Compound; Space group; Case; Theory; Largest moment of an atom by PBEsol+U+V [μB]
FeKSe₂; C2/c; element: Fe; PBEsol+U+V (U and V by linear response); 3.51
CoI₅W; Ama2; element: W; PBEsol+U+V (U and V by linear response); 2.59
Fe₂Li₃O₅; C2/m; element: Fe; PBEsol+U+V (U and V by linear response); 3.87
Fe₃O₆Zn; R3; element: Fe; PBEsol+U+V (U and V by linear response); 3.84
FeO; Immm; element: Fe; PBEsol+U+V (U and V by linear response); 3.45
O₄SiV₂; Fd3̄m; element: V; PBEsol+U+V (U and V by linear response); 2.23
Cl₄MgMn; Fdd2; element: Mn; PBEsol+U+V (U and V by linear response); 4.50
Mo₃O₆Y; R3; element: Mo; PBEsol+U+V (U and V by linear response); 1.76
CsFeO2; P63mc; element: Fe; PBEsol+U+V (U and V by linear response); 3.58
Mn₂Na₃O₅; P1̄; element: Mn; PBEsol+U+V (U and V by linear response); 3.49
copper iron selenide; Fmm2; element: Fe; PBEsol+U+V (U and V by linear response); 3.55
FeMgO₈S₂; C2/m; element: Fe; PBEsol+U+V (U and V by linear response); 3.45
chromium(II) fluoride; P2₁/c; element: Cr; PBEsol+U+V (U and V by linear response); 3.12
Co₂LiMn₃O₈; C2/m; element: Mn; PBEsol+U+V (U and V by linear response); 3.35
ClRhTe; C2/m; element: Rh; PBEsol+U+V (U and V by linear response); 0.00
F₅NNa₃V; P1̄; element: V; PBEsol+U+V (U and V by linear response); 1.83
BaMn2P2; I4/mmm; element: Mn; PBEsol+U+V (U and V by linear response); 4.12
Cl₁₂FeLiW₃; P312; element: W; PBEsol+U+V (U and V by linear response); 3.59
AgFe₃O₆; C2/m; element: Fe; PBEsol+U+V (U and V by linear response); 3.89
Li₅O₈Ti₃; F222; element: Ti; PBEsol+U+V (U and V by linear response); 0.62
BiCuO₃; R3c; element: Cu; PBEsol+U+V (U and V by linear response); 0.77
CrFeO₃; R3̄; element: Fe; PBEsol+U+V (U and V by linear response); 3.84
Ac₂CoMnO₆; C2/m; element: Co; PBEsol+U+V (U and V by linear response); 2.95
F₁₁NaVZr₂; C2/m; element: V; PBEsol+U+V (U and V by linear response); 2.26
CoNa₂O₄Tc; P2/m; element: Tc; PBEsol+U+V (U and V by linear response); 2.59
Fe₂O₅P; C2/c; element: Fe; PBEsol+U+V (U and V by linear response); 3.94
Mg₂O₃V; Imm2; element: V; PBEsol+U+V (U and V by linear response); 2.22
Ni₂O₅S; I4₁/amd; element: Ni; PBEsol+U+V (U and V by linear response); 1.69
CuO₆TiY₂; P2₁/c; element: Cu; PBEsol+U+V (U and V by linear response); 0.68
MgMnWBr7; P2/c; element: W; PBEsol+U+V (U and V by linear response); 4.56
B₂MnO₆Sn; R3̄; -; PBEsol+U+V (U and V by linear response); 4.33
Cl₆CrRu; R3; element: Ru; PBEsol+U+V (U and V by linear response); 2.89